Calculations on the 121Sb Mössbauer effect in Sb1 Te1 Y1 (space group I4/mmm, No. 139) with r2SCAN+rVV10 yield an antimony isomer shift referenced to InSb of -1.16 mm/s, a nuclear quadrupole coupling constant of antimony of 18.05 mm/s, a principal EFG component V$_{zz}$ at the Sb site of -41.2 ×10²¹ V/m² and a η$_Q$(Sb) of 0.15. With r2SCAN, we obtain for Al3 Ba2 In1 Zn4 (space group P$\bar{4}$m2, No. 115) a volume-normalised absorption cross-section of a small spherical particle in water over 400–700 nm of 15 μm²/μm³ and a volume-normalised absorption cross-section of a small spherical particle in water over 700–1350 nm of 7.4 μm²/μm³. With r2SCAN+U, we obtain for Cr1 O8 P2 Sn1 (space group P2$_1$/m, No. 11) a net magnetic moment μ of 0.0 μB/atom. With r2SCAN, we obtain for Ga1 Pd1 Sc2 (space group Fm$\bar{3}$m, No. 225) an imaginary part of the dielectric constant due to interband transitions at 3 eV of 8.7 and an imaginary part of the dielectric constant due to interband transitions at 5 eV of 13. Calculations on Ag6 F12 Hg1 (space group R$\bar{3}$, No. 148) with r2SCAN yield a formation energy per atom of -1.3 eV per atom. With r2SCAN, we obtain for Ag3 In1 Zn2 (space group Pmmn, No. 59) a distance between the nearest silver and zinc atoms of 2.76 Å and a distance between the nearest silver and indium atoms of 2.87 Å. Calculations on CaPd5In7 (space group Imm2) with r2SCAN yield a spectral reflectance R(λ) at 450 nm of 52 %, a spectral reflectance R(λ) at 550 nm of 57 %, a spectral reflectance R(λ) at 633 nm of 65 % and a spectral reflectance R(λ) at 650 nm of 66 %. Calculations on Ba8AuAs5 (space group I-4) with HSE06 yield a calculated E$_{gap}$ of 1.4 eV. Calculations on C3 F2 La6 (space group C2/m, No. 12) with r2SCAN yield a bulk resistivity times mean free path along the axis where the product is largest of 33.2 ×10⁻¹⁶ Ω m² and a transport spin polarization of -5 %. Calculations on Al2 Cr1 Fe2 Mn2 W1 (space group P$\bar{4}$m2, No. 115) with r2SCAN yield a second-order elastic constant C$_{11}$ of 213 GPa, a second-order elastic constant C$_{12}$ of 56.8 GPa, a second-order elastic constant C$_{13}$ of 108 GPa, a second-order elastic constant C$_{33}$ of 139 GPa, a second-order elastic constant C$_{44}$ of 109 GPa and a second-order elastic constant C$_{66}$ of 42.8 GPa. Calculations on Li1 Np1 O6 P1 (space group P$\bar{1}$, No. 2) with HSE06 yield a calculated min. direct gap of 3.80 eV. Calculations on Br6 K3 Pa1 (space group P2$_1$/c, No. 14) with r2SCAN+rVV10 yield a m$_e$*[010] of 2.0 m₀, an electron effective mass at 16° from the c axis of 2.1 m₀ and an effective mass of electrons at an angle of 16° to the normal of the (100) plane of 2.6 m₀. Calculations on Ni1 Te3 Tl1 U1 (space group Cmcm, No. 63) with HSE06 yield a calculated min. direct gap of 1.22 eV. With r2SCAN+rVV10, we obtain for Bi2 Cs3 Sc1 (space group Ibam, No. 72) a formation energy per atom of -0.7 eV per atom. With r2SCAN+rVV10, we obtain for C$_6$H$_{12}$ClCuNO$_5$ (space group Cc, No. 9) a distance between the nearest copper and chlorine atoms of 2.22 Å. Calculations on Y4Mg3Ru (space group P4/mmm) with r2SCAN yield a net magnetic moment μ of 0.0 μB/atom.